Simulation summary

Pb2BiNbO6 [R3] by rVV10 -> single-crystal elastic constant C13 58.83 GPa, single-crystal elastic constant C33 66.39 GPa, single-crystal elastic constant C44 21.20 GPa, Poisson's ratio from the Hill-averaged bulk and shear moduli 0.390
TiSiC2 [P63mc] by DFT-PBEsol -> single-crystal elastic constant C13 128.9 GPa, single-crystal elastic constant C33 246.0 GPa, single-crystal elastic constant C44 53.94 GPa, Poisson's ratio from the Hill-averaged bulk and shear moduli 0.320, polycrystalline P-wave velocity 8.953 km/s, aggregate shear-wave velocity V_S 4.603 km/s
CaAuMnSi2 [I-4m2] by DFT-PBEsol -> single-crystal elastic constant C13 68.45 GPa, single-crystal elastic constant C33 181.1 GPa, single-crystal elastic constant C44 56.90 GPa, highest spin moment of any atom 2.995 μB, Poisson's ratio from the Hill-averaged bulk and shear moduli 0.270, polycrystalline P-wave velocity 4.965 km/s
VPd₂Cu [P4/mmm, No. 123] by vdW-DF3-opt1 -> single-crystal elastic constant C13 159.2 GPa, single-crystal elastic constant C33 257.9 GPa, single-crystal elastic constant C44 104.1 GPa, Poisson's ratio from the Hill-averaged bulk and shear moduli 0.330, polycrystalline P-wave velocity 5.420 km/s, aggregate shear-wave velocity V_S 2.733 km/s